DFT results

Q: What does sX-LDA give for GaAl3AsSb3 [P3m1]?
A: The calculated band gap is 0.00 eV.

Q: What does DFT-HSE06 give for BaSrCdAs2 [#36]?
A: The calculated band gap is 1.20 eV.

Task: estimate the DFT (LDA) result for Sr2BiSbO6 [R3].
Answer: calculated band gap 2.88 eV

Q: What does HSE03 give for the (110) surface of MgNb2Ir3 [P4/mmm] (6.2 Å film)?
A: The calculated band gap is 0.00 eV.